compound, symmetry, case, theory, remark, substitutional energy [eV]
Heusler FeCo2Ge, Fm-3m, "Cu substituting for Fe, 1 in 8", r2SCAN+rVV10, doubtful: it includes the strain energy of another functional's geometry, 0.86
TaRuAu intermetallic, I4mm, "Ga replacing Au, 1 in 9", DFT (r2SCAN), -, -0.61
ordered Hf0.5Ti0.5Mn2, F-43m, "vanadium replacing Ti, 1 in 4", PET-OMat-S (machine-learned potential), -, 0.67
Be1 Cu2 Si1 Te4, I-42m, "Pd replacing Cu, 1 in 8", DFT (r2SCAN), -, 0.25
α-SnO, P4/nmm, "Ge substituting for Sn, 1 in 16", AM05, doubtful: it includes the strain energy of another functional's geometry, 0.45
IrNi7, Fm-3m, "In substituting for Ir, 1 in 4", DFT (r2SCAN), -, 0.15
AgIn5 intermetallic, P4/mmm, "Mg replacing In (site 3 of 3), 1 in 20", DFT (PBEsol), -, -0.44
NbPt6In intermetallic, P4/mmm, "Ti replacing Nb, 1 in 4", hybrid DFT (HSE06), -, -0.89
Al6 As7 B1, R3m, "Si replacing B, 1 in 4", PET-OMat-S (machine-learned potential), -, -1.26
vanadium ruthenium silicide (VRu2Si), P4/mmm, "Mo replacing vanadium, 1 in 8", optB88-vdW, doubtful: it includes the strain energy of another functional's geometry, 1.81
titanium iridium oxide (TiIr3O8), R-3, "N replacing O (next to 3 Ir), 1 in 16", DFT (PBEsol), -, 1.69
Zr2Si, I4/mcm, "V substituting for Zr, 1 in 16", DFT (r2SCAN), -, 1.22
barium magnesium aluminum arsenide (Ba2MgAl2As4), P-1, "Ag replacing Mg, 1 in 4", hybrid DFT (HSE06), doubtful: it includes the strain energy of another functional's geometry, 1.91
monazite-type LaAsO4, P21/c, "Ge substituting for As, 1 in 4", hybrid DFT (HSE06), doubtful: two programs disagree under PBEsol, 1.75
ordered Sn0.5Ge0.5Te, C2, "Sb replacing Sn (site 2 of 3), 1 in 9", MACE-MPA-0 (machine-learned potential), -, 0.51
Heusler NbRu2Al, -, "Mo replacing Nb, 1 in 8", hybrid DFT (HSE06), doubtful: it includes the strain energy of another functional's geometry, 1.95